Computed values

anatase titanium dioxide (space group #141), Ge interstitial migration, q=+4
functional: HSE06
3D migration barrier: 1.40 eV

trivanadium tetrasulfide (V₃S₄) (space group #12), (2 0 1̄)-oriented surface, top layer S, then VS
functional: r²SCAN
surface formation energy: 0.47 J/m²